DFT results

Q: What does rev-vdW-DF2 give for CN adsorbed on the nitrogen-terminated (10-11) face of epsilon-phase TaN?
A: The shortest interfacial C–Ta bond, adsorbate C to surface Ta is 2.12 angstrom, the shortest interfacial N–Ta bond, adsorbate N to surface Ta is 2.13 angstrom and the adsorbate C–N bond length is 1.28 angstrom.